Calculated properties

Ba-Pt compound Ba$_4$Pt in P2/m by DFT-r2SCAN -> formation energy -0.47 eV/atom